According to GGA-PBEsol, Cs$_2$CuNiAs$_2$ (P1, triclinic) has an energy of mixing from CsCuAs and CsNiAs in the C2/m structure of 5.901 meV/atom.